Formula; Case; Theory; Remark; Result
amorphous Ga2O3 (a-Ga2O3); O atom (bonded to 3 Ga at 1.83 to 1.87 Å), quenched, defect-free, sample ID 5; r²SCAN with semicore states; "such values missed their lab check; a learned potential made the glass"; oxygen-17 quadrupolar coupling C_Q 6.42 MHz
a-InGaZnO (In:Ga:Zn = 2:1:3); O atom (bonded to 2 In and 1 Ga at 1.83 to 2.13 Å), quenched, defect-free, sample ID 3; r²SCAN with semicore states; "such values missed their lab check; a learned potential made the glass"; oxygen-17 quadrupolar coupling C_Q 5.53 MHz
In-Ga-O in the amorphous phase (In:Ga at. ratio 2:1); "O atom (bonded to 2 In and 1 Ga; 3.38 Å from the defect) at interstitial H (charge +1; as a hydroxyl; nearest metals Ga at 2.4 Å, In at 2.6 Å, Ga at 2.8 Å, Ga at 2.9 Å and In at 3.0 Å)"; LAK on r²SCAN geometries; "such values missed their lab check; a learned potential made the glass"; oxygen-17 quadrupolar coupling C_Q 4.13 MHz
a-InGaZnO (In:Ga:Zn = 1:3:6); "O atom (bonded to 1 In and 2 Zn; 3.95 Å from the defect) at two interstitial H from a split H2 (charge 0; as one H on metal and a hydroxyl; the metals nearest to either H are Zn at 1.7 Å, Zn at 1.8 Å, Ga at 2.3 Å, Zn at 2.5 Å and In at 2.7 Å)"; r²SCAN; "such values missed their lab check; a learned potential made the glass"; "oxygen-17 quadrupolar coupling C_Q 1.89 MHz; electric field gradient asymmetry parameter 0.73"
In-Ga-O in the amorphous phase (In:Ga at. ratio 1:5); "O atom (bonded to 3 Ga; 2.94 Å from the defect) at an O vacancy holding one H (charge +1; as H on metal; the missing O was bonded to 3 Ga; nearest metals Ga at 1.9 Å, Ga at 2.2 Å, Ga at 2.5 Å, Ga at 3.4 Å and Ga at 3.4 Å)"; HSE06 on r²SCAN geometries; "such values missed their lab check; a learned potential made the glass; includes a lasting rearrangement of the glass"; oxygen-17 quadrupolar coupling C_Q -5.03 MHz
a-InGaZnO (In:Ga:Zn = 1:4:1); "O atom (bonded to 1 In and 2 Ga; 3.28 Å from the defect) at an O vacancy (charge 0; the missing O was bonded to 2 Ga and 1 Zn; nearest metals Ga at 1.6 Å, Zn at 1.7 Å, Ga at 2.2 Å, Ga at 2.6 Å and In at 3.3 Å)"; HSE06 on r²SCAN geometries; "such values missed their lab check; a learned potential made the glass"; oxygen-17 quadrupolar coupling C_Q 4.59 MHz
amorphous In-Ga-Zn oxide (In:Ga:Zn = 1:1:4); "O atom (bonded to 4 Zn; 3.89 Å from the defect) at interstitial H (charge -1; as H on metal; nearest metals Zn at 1.8 Å, Ga at 1.8 Å, Zn at 2.2 Å, Zn at 2.5 Å and Zn at 2.7 Å)"; LAK on r²SCAN geometries; "such values missed their lab check; a learned potential made the glass; usually not the lowest form at this charge"; oxygen-17 quadrupolar coupling C_Q 2.33 MHz
amorphous In-Zn oxide (In:Zn = 2:1); O atom (bonded to 3 In and 1 Zn at 1.90 to 2.25 Å), defect-free, quenched sample 6; r²SCAN with semicore states; "such values missed their lab check; a learned potential made the glass"; oxygen-17 quadrupolar coupling C_Q 1.68 MHz